Simulation summary

With r2SCAN+rVV10, we obtain for Tl3Ce2PrS6 (C2/m) a local magnetic moment on Ce excluding the Pr 4f moments of 0.99 μB.